First-principles data

DD-PBE0 on HSE06 geometries predicts that Cl on O's site next to Y on Al's site in α-Al2O3 (space group R-3c) (charge +2, spin 1/2, about C1 symmetry, nucleus: Al with 5 O at 1.78 to 2.02 Å, 2.37 Å from the atom with the most spin) has a quadrupole coupling eQVzz/h of ²⁷Al of -8.24 MHz and a net spin on the atom (in its Voronoi cell) of -0.004 electrons.
HSE predicts that the boron–yttrium complex ($\mathrm{B_{Al}}$–$\mathrm{Y_{Al}}$) in wurtzite AlN (charge +1, spin 1/2, about Cs symmetry, nucleus: Al with 4 N at 1.87 to 1.94 Å, 1.94 Å from the atom with the most spin) has a quadrupole coupling eQVzz/h of ²⁷Al of 6.69 MHz, a field-gradient asymmetry η of 0.02, a net spin on the atom (in its Voronoi cell) of 0.000 electrons, a net s spin on the atom (in its PAW sphere) of -0.003 electrons, a net p spin on the atom (in its PAW sphere) of -0.005 electrons and a net d spin on the atom (in its PAW sphere) of 0.003 electrons.
r2SCAN on HSE06 geometries predicts that the aluminum–aluminum complex ($\mathrm{Al_{Hf}}$–$\mathrm{Al_{Hf}}$) in HfZrO$_4$ (space group Pc) (polar orthorhombic phase, Hf and Zr in alternate (001) planes, charge -1, spin 1/2, about C1 symmetry, nucleus: Al with 6 O at 1.86 to 2.03 Å, part of the defect, 1.86 Å from the atom with the most spin) (remark: this charge is never the stable one) has a quadrupole coupling eQVzz/h of ²⁷Al of -5.91 MHz and a net spin on the atom (in its Voronoi cell) of -0.009 electrons.